Simulation summary

| Crystal | Space group | Theory | Remark | Energy of mixing from HfPdSb and HfPdBi in the P-62m structure [meV/atom] |
|---|---|---|---|---|
| Hf3Pd3BiSb2 | P-62m | N12 | doubtful: the cell and its end members may not have kept one structure | -13.31 |
| Hf3Pd3Bi2Sb (hafnium palladium bismuth antimonide) | P-6 | PBEsol | doubtful: the cell and its end members may not have kept one structure | -11.18 |